{"formula": "a C vacancy near the interface of nitrided SiO2 on the polar faces of 4H-SiC", "case": "5.8 Å into the 4H-SiC from interface 2, the C face, (000-1), of 4H-SiC against nitrided SiO2, at a site bonded to 4 Si", "xc": "hybrid DFT (HSE06)", "remark": "one site in one model; a metastable level; this method missed its lab check; includes rebonding", "vertical charge transition level (charge 0 to -1) above the valence-band maximum of 4H-SiC [eV]": 3.34, "structural relaxation energy after vertical charging, q = 0 to q = -1 [eV]": 0.51, "vertical charge transition level (charge -1 to 0) above the valence-band maximum of 4H-SiC [eV]": 2.09, "structural relaxation energy after vertical charging, q = -1 to q = 0 [eV]": 0.73, "1D configuration coordinate offset ΔQ, charge states 0/-1 [amu^½ Å]": 3.1}
{"formula": "V_O near the interface of amorphous Al₂O₃ deposited on monolayer MoS₂", "case": "3-coordinated site (all Al) in amorphous Al₂O₃, 6.3 Å away from interface 2", "xc": "HISS", "remark": "one site in one model; one charge is only metastable; includes a wider rearrangement of the stack; not converged with the cell's size; an unsure charge correction; a lower structure may be missing; the same calculation in HSE06 missed its lab check", "defect level (+2/+1) above the valence band edge of monolayer MoS₂ [eV]": 4.95}
{"formula": "borophosphosilicate glass with a 3:2:14 molar ratio of boron to phosphorus to silicon (model composition Si₂₈B₆P₄O₇₅)", "case": "reaction Si-O + H2S → Si-SH + H-O of one molecule with one Si-O bond, local geometry of one 1.66 Å bond selected for an energetically low transition state: target Si linked to 4 O, outgoing O to 1 P and 1 Si at 123° relative to the reacting bond", "xc": "r²SCAN+rVV10", "remark": "not checked against measurements; the glass is a bond-switching model; other bonds change too; includes a lasting rearrangement of the glass", "pre-reaction complex (PRC) formation energy from the free gas molecule and the empty glass host [eV]": -0.22}
{"formula": "amorphous indium-zinc oxide (1:5 In:Zn)", "case": "O atom (bonded to 4 Zn; 3.11 Å from the defect) at interstitial H (charge -1; as a hydroxyl; nearest metals Zn at 2.4 Å, Zn at 2.5 Å, Zn at 2.7 Å, Zn at 2.8 Å and Zn at 2.8 Å)", "xc": "HSE06 on r²SCAN geometries", "remark": "such values missed their lab check; a learned potential made the glass; it may ionize in a larger cell; metals trap two of the electrons, and in HSE06 such forms are almost never as stable as charge +1", "¹⁷O C_Q [MHz]": -2.58}
{"formula": "PH3 adsorbed on bare tetragonal W2N(001), of the β-Mo2N type", "case": "coverage 0.68 per nm², reacted: split into P (on W) and 3 × H (on W), 3 P-H bonds opened", "xc": "vdW-DF2", "remark": "the same calculation in r2SCAN+rVV10 missed its lab check; the surface is metastable, as it has a lower form; other products may be lower", "reactive adsorption energy from the gas (negative if exothermic) [eV]": -2.84}
{"formula": "reaction MoCp(CO)2(NO)* → MoCp(CO)2* + NO* on Mo(321) precovered with 10.8 O per nm²", "case": "A = 1.67 nm²", "xc": "optB88-vdW//rev-vdW-DF2", "remark": "the same calculation in rev-vdW-DF2 missed its lab check on clean surfaces' barriers; the clean surface's value is doubtful", "coverage-induced shift of the transition-state energy from its clean-surface value, both relative to the gas phase [eV]": 3.24}
{"formula": "glassy HfF₄", "case": "reaction Hf* + 4 F* + 3 Ga(NMe2)3(g) → Hf vacancy + HfF(NMe2)3(g) + 3 GaF(NMe2)2(g) at a top Hf atom (originally bonded to 6 F), cell area 1.39 nm²", "xc": "r²SCAN+rVV10", "remark": "this method missed its lab check on which materials etch; one site of one small amorphous model", "total reaction energy per atom removed [eV]": 4.24}
{"formula": "wurtzite GaN with Ca on 8.33% of the cation sites and Ti on 8.33% of the cation sites", "case": "(0001) film at 0% biaxial strain, one quasi-random Ga40Ca4Ti4N48 cell", "xc": "r²SCAN+rVV10", "remark": "not checked against measurements", "clamped static relative permittivity perpendicular to the c axis": 10.69, "static dielectric constant parallel to c at constant strain, ε∥^S": 13.01}
{"formula": "monolayer WSe₂ capped with amorphous HfO₂", "case": "added F atom (bonded to 2 W at 2.09 to 2.14 Å with an angle of 96°; 2.0 Å into the monolayer WSe2 from the interface) at a Se vacancy with added 2 F (charge -2; 1.2 Å into the monolayer WSe2 from the interface) in a stack", "xc": "r²SCAN ΔSCF on HSE06+D3(BJ) geometries", "remark": "atoms' shifts narrowly missed their lab check; one small model of the interface", "F 1s binding energy referenced to the valence band maximum of monolayer WSe₂, single-line calibrated [eV]": 683.40}
{"formula": "ruthenium(0001) carrying a quarter monolayer of oxygen in hcp hollows, (2×2)", "case": "band of the C-C stretch of CH bonded to two C and Ru (the 3rd highest in wavenumber of 3 such; 3 modes per cell) at the reacting site after the step RuCp2 → C10H9Ru* + H* (RuCp2 dissociates at a C-H bond of a ring), simulation cell of 1.0 nm²", "xc": "rev-vdW-DF2", "remark": "not checked against measurements; the product may have lower forms", "infrared intensity I⊥ (per cell, field perpendicular to the surface plane) [km/mol]": 5.0}
{"formula": "O_i near the a-Al₂O₃/a-SiO₂ interface", "case": "0.3 Å into the amorphous SiO2 from interface 2, bonded to 1 Al + 1 O + 1 Si at charge 0, bonded to 3 Al at charge -2, Fermi level at the VBM of amorphous Al2O3, against O2 molecules", "xc": "hybrid DFT (HSE06)", "remark": "one site in one model; not checked against measurements", "formation energy (q = 0) [eV]": 1.33}
{"formula": "Be-Si co-doped h-BN-like AlN (4.17% Be, 4.17% Si of cation sites), constrained to be planar", "case": "zero stress, one Al₄₄Be₂Si₂N₄₈ special quasirandom structure (SQS)", "xc": "r²SCAN+rVV10", "mean Al charge state from Bader partitioning, positive for electron loss [e]": 2.53, "mean Be charge state from Bader partitioning, positive for electron loss [e]": 1.75, "mean Si charge state from Bader partitioning, positive for electron loss [e]": 3.17, "mean N charge state from Bader partitioning, positive for electron loss [e]": -2.52}
{"formula": "amorphous indium-gallium oxide (1:5 In:Ga)", "case": "Ga atom (bonded to 5 O; 3.77 Å from the defect) at an O vacancy holding two H (charge +2; as one H on metal and a hydroxyl; the missing O was bonded to 1 In and 2 Ga; nearest metals Ga at 1.8 Å, Ga at 1.9 Å, In at 2.3 Å, Ga at 3.1 Å and Ga at 3.3 Å)", "xc": "HSE06 on r²SCAN geometries", "remark": "such values missed their lab check; a learned potential made the glass", "⁷¹Ga quadrupolar coupling constant C_Q [MHz]": -12.6}
{"formula": "InGaZnO₄:S (R3m, 2.78% substitution on the O site, [S] = 1.4×10²¹ cm⁻³)", "case": "crystal with Ga and Zn in separate layers, periodic array of neutral dopants, site beside 1 Ga and 3 Zn, at the undoped r2SCAN lattice, site symmetry m", "xc": "DFT (r2SCAN)", "remark": "not checked against measurements; the cell's shape limits the site symmetry; another form is close in energy, and other methods may prefer it", "avg. NN bond length at the S atom [Å]": 2.242, "shortest nearest-neighbour bond length at the sulfur atom [Å]": 2.229, "longest bond distance from S to its first coordination shell [Å]": 2.280, "S off-centering distance [Å]": 0.20, "mean NN distance dNN of the replaced atom (undoped host) [Å]": 1.988}
{"formula": "amorphous indium-zinc oxide (1:3 In:Zn)", "case": "O atom (neighbours Zn at 1.93 Å (which has 4 O), Zn at 1.97 Å (4 O), Zn at 1.98 Å (4 O), Zn at 2.40 Å (4 O); 2.7 Å from the defect) at an O vacancy holding one H (charge +1; as H on metal; the missing O was bonded to 4 Zn; nearest metals Zn at 1.9 Å, Zn at 2.0 Å, Zn at 2.0 Å, Zn at 3.0 Å and Zn at 3.5 Å)", "xc": "LAK on r²SCAN geometries", "remark": "such values missed their lab check; a learned potential made the glass", "¹⁷O C_Q [MHz]": 2.34, "η (EFG)": 0.63}
{"formula": "amorphous Ga-Zn oxide (Ga:Zn = 1:2)", "case": "O atom (of a hydroxyl; neighbours Ga at 1.97 Å (which has 4 O), Zn at 1.98 Å (4 O); H at 0.979 Å; 0.98 Å from the defect) at interstitial H (charge +1; as a hydroxyl; nearest metals Zn at 2.3 Å, Ga at 2.4 Å, Ga at 2.8 Å, Zn at 3.0 Å and Zn at 3.1 Å), 1 eV broadening, energy scale calibrated to ZnO's measured peak", "xc": "r²SCAN with half a core hole", "remark": "not checked against measurements; a learned potential made the glass; includes a lasting rearrangement of the glass", "absorption cross-section at the only O K-edge peak [Mb]": 1.65}
{"formula": "electron-induced ion-pair dissociation of gaseous YCl₂(NiPr₂) into the YCl₂⁻ anion and a rearranged NiPr₂⁺ cation", "xc": "B2GP-PLYP-D3(BJ)//ωB97X-D3(BJ)", "remark": "not checked against measurements", "reaction threshold energy from thermochemistry at 0 K [eV]": 7.05}
{"formula": "InGaZnO₄ glass", "case": "reaction Zn-O + CH3OH → Zn-OCH3 + H-O of one molecule with one Zn-O bond, at one 1.99 Å bond picked as typical, with the attacked Zn bonded to 5 O, and the leaving O to 3 Zn and 1 Ga at angles of 101°, 105° and 132° to the bond, before the molecule comes", "xc": "r²SCAN+rVV10", "remark": "a learned potential made the glass", "partial charge of the attacked zinc from Bader analysis [e]": 1.33, "Bader effective charge of the departing O atom [e]": -1.26}
{"formula": "W", "sg": "Im3̄m", "case": "ordered substitutional alloy with Al occupying 1/16 of the W sites, neutral W₁₅Al supercell, space group Pm-3m", "xc": "DFT (r2SCAN)", "remark": "good to about 1 Å³", "ΔV per Al atom vs. the undoped host [Å3]": -1.8}
{"formula": "2H-AlN", "case": "As incorporated on the Al sublattice, net spin moment: 1 μB for charge -3, 0 μB for charge -4", "xc": "hybrid DFT (HSE06)", "remark": "one charge is never the lowest (negative U); an unsure charge correction", "mass-weighted lattice relaxation ΔQ between the -3 and -4 charge states [amu^½ Å]": 1.76, "max. atomic displacement, -3/-4 [Å]": 0.23}
{"formula": "the aqueous cleavage of the Si-N bond of Si(SiH3)3-NHSiH3 (a cluster model of silicon-rich nitride) by HF with H3O⁺", "case": "3 further explicit waters, etchant at 1 mol/L, its parts already together, associative path", "xc": "ωB97M-V/SMD//B3LYP-D4", "remark": "this method missed its lab check; no saddle was found, so a constrained structure stands in for it", "electronic energy of TS2 (Si-N bond cleavage) relative to the separated reactants [kJ mol⁻¹]": -57.3}
{"formula": "OsSi", "sg": "Pm3̄m", "case": "free-standing (111) nanofilm (thickness 1.78 nm), 21 atomic layers, Si-terminated on both sides, T = 300 K, transport along [12̄1]", "xc": "PBEsol + non-self-consistent spin-orbit coupling on rescaled r²SCAN geometries", "remark": "not checked against measurements", "ballistic electrical conductance per unit width with a rigid -0.2 eV shift of the Fermi level [G₀/nm]": 11.4, "ballistic electrical conductance per unit width with a rigid -0.1 eV shift of the Fermi level [G₀/nm]": 10.4, "ballistic electrical conductance per unit width with a rigid +0.1 eV shift of the Fermi level [G₀/nm]": 6.93, "ballistic electrical conductance per unit width with a rigid +0.2 eV shift of the Fermi level [G₀/nm]": 7.18}
{"formula": "α-quartz SiO₂", "case": "C–Zr complex (C_Si–Zr_Si), charge +1, spin 1/2, about C1 symmetry, nucleus: Si with 4 O at 1.60 to 1.63 Å, 3.4 Å from the atom with the most spin", "xc": "r²SCAN on HSE06 geometries", "remark": "the isotropic part lacks core polarization", "isotropic hyperfine constant a(²⁹Si) [MHz]": 2.08, "anisotropic ²⁹Si hyperfine constant b (A∥ = a + 2b) [MHz]": -0.54}
{"formula": "CHC adsorbed on Ir(111) with an C precoverage of 3.9 nm⁻²", "case": "A = 1.03 nm²", "xc": "RPBE//rev-vdW-DF2", "remark": "the same calculation in rev-vdW-DF2 missed its lab check on clean surfaces; the layer rearranges into a higher form than its reference, and a lower one may exist; the search may have missed a lower arrangement of the layer", "ΔEf [CH₄(g)/H₂(g) reference] [eV]": 3.93, "shift in adsorption energy vs. the clean surface (positive if weaker) [eV]": 0.72}